With PBEsol, we obtain for the Σ5 (210) symmetric tilt grain boundary about the [001] axis in L12 Al$_3$Sc, with Ru substituting for Sc (0.89 solute atoms per nm²) (remark: not checked against measurements) a ΔE$_{seg}$, most stable site, referenced to the like site in bulk Al$_3$Sc (negative for binding) of -0.68 eV.